DFT results

At the HSE06+D3 level, In3P3Se4S8 (space group C2, No. 5) shows a theoretical energy gap of 2.91 eV.

According to DFT (r2SCAN), LiCu4Sn (space group F-43m) has a theoretical energy gap of 0.00 eV.

At the the study of adsorption in HSE06 (starting from r2SCAN's structures) level, the (001) surface of Hf4Si3As5 (space group P-42m) shows a HSE06 adsorption energy of H of -0.46 eV, an energy of adsorption of OH from the Heyd–Scuseria–Ernzerhof (HSE06) functional of 0.24 eV and an atomic hydrogen adsorption energy minus OH adsorption energy with the HSE06 hybrid functional of -0.70 eV.

According to DFT (r2SCAN), the (10-13) surface plane of Hf2SbN (space group P63/mmc, No. 194) has an electron work function of 3.96 eV.

At the DFT (r2SCAN) level, AgHf3Ti6S18 (space group P-3m1) shows a theoretical energy gap of 0.00 eV.

At the DFT (PBEsol) level, TaNbC (space group Pnma, No. 62) shows a total magnetic moment per atom of 0.00 μB/atom.

According to DFT (r2SCAN), KNb2N3 (space group R-3m, No. 166) has a modulus of elasticity in shear of 104 GPa and a Young's modulus of 262 GPa.

At the r2SCAN+rVV10 level, Hg3Te2S (space group P-4m2, No. 115) shows a ΔHf of -0.16 eV/atom.

At the DFT (r2SCAN) level, TaNbN2 (space group P-6m2, No. 187) shows a modulus of elasticity in shear of 244 GPa and a Young's modulus of 592 GPa.

According to DFT (r2SCAN), TiNb2Co2NiSi3 (space group P21/c, No. 14) has a volume per atom of 13.1 Å³/atom.

At the G0W0 from HSE06 level, In3GaN4 (space group I-42m, No. 121) (start: HSE06) shows a minimum direct G0W0 band gap (HSE06 starting point) of 1.36 eV and a minimum direct gap minus fundamental gap (G0W0 on HSE06) of 0.00 eV.

According to r2SCAN+rVV10, K5SnO3 (space group C2/m) has a theoretical density of 2.47 g/cm3, an E_compound − E_competing phases of 16 meV atom⁻¹, a cohesion energy of 3.19 eV/atom and a total DOS at the Fermi energy of 0.12 per eV per atom.

According to DFT (r2SCAN), the (001) surface of TiMoTe (space group I4/mmm) has an electron work function of 2.68 eV.

According to HSE06 with spin-orbit coupling where it matters, over all directions, ilmenite-type zinc metagermanate (space group R-3, No. 148) has a CBM effective mass of 0.27 m0.

According to DFT (r2SCAN), Ag2Hg2SiSe3S2 (space group Cc) has a volume per atom of 25.1 Å³/atom.

According to HSE06+D3, ZnAlAsS (space group R3m, No. 160) has a volume per atom of 20.7 Å³/atom.